{"compound": "trigonal Ca₃Al₃Si₂NbO₁₄", "space_group": "P321", "method": "DD-RSH-CAM", "calculated electronic band gap [eV]": 7.64}
{"compound": "BaHfAs2O8", "space_group": "P-3m1", "system": "on the lattice of BaHfP2O8", "method": "r²SCAN", "remark": "doubtful: two programs disagree under PBEsol", "hole effective mass m_h* harmonically averaged over directions [mₑ]": 8.374}
{"compound": "MnTaO4", "space_group": "P2/c", "method": "GGA-PBEsol", "D_calc [g cm⁻³]": 7.718, "mean nearest-neighbour (NN) spacing [Å]": 1.938, "length of lattice vector a [Å]": 4.612, "lattice constant b [Å]": 5.630, "length of lattice vector c [Å]": 4.971, "conventional unit-cell parameter β [degrees]": 90.86}
{"compound": "tetragonal TiMnPt₂", "space_group": "P4/mmm", "system": "using the ZrMnPt₂ cell parameters", "method": "GGA-PBEsol", "remark": "doubtful", "M_orb for the most magnetic atomic species [Bohr magnetons]": 0.043}
{"compound": "tetragonal Rb₂SBr₄", "space_group": "I4/mmm", "method": "HSE", "CBM effective mass [mₑ]": 0.70}
{"compound": "hexagonal ordered InSe₀.₅S₀.₅", "space_group": "P6̄m2", "system": "biaxially strained by +2% in the (0001) plane", "method": "B3LYP", "calculated electronic band gap [eV]": 1.21}
{"compound": "orthorhombic CO₂", "space_group": "Pbcn", "method": "DD-r2SCANH", "calculated electronic band gap [eV]": 12.04}
{"compound": "monoclinic CdAl₄SbAs₃Se", "space_group": "Pm", "method": "HSE", "calculated electronic band gap [eV]": 1.58}
{"compound": "tetragonal Cs₃MnCl₅", "space_group": "I4/mcm", "method": "HSE", "G_Hill [GPa]": 6.15, "VRH-averaged elastic modulus E [GPa]": 15.60, "elastic stiffness c11 [GPa]": 16.09, "elastic stiffness c12 [GPa]": 7.00, "elastic stiffness c13 [GPa]": 9.20, "elastic stiffness c33 [GPa]": 18.65}
{"compound": "ScCsMo2O8", "space_group": "P-3m1", "method": "HSE", "CBM effective mass [mₑ]": 1.11}
{"compound": "Pt7Ni5", "space_group": "Pmm2", "system": "+1% biaxial strain in the (010) plane", "method": "r²SCAN", "V/N [Å³/atom]": 13.8}
{"compound": "monoclinic La₆SbBi₅", "space_group": "C2/m", "system": "uniaxial strain ∥ [100]: +0.75%", "method": "r²SCAN", "length of lattice vector a [Å]": 8.193, "lattice constant b [Å]": 14.07, "length of lattice vector c [Å]": 8.112, "D_calc [g cm⁻³]": 7.537, "mean nearest-neighbour (NN) spacing [Å]": 3.310, "min. Sb–1NN distance [Å]": 3.298}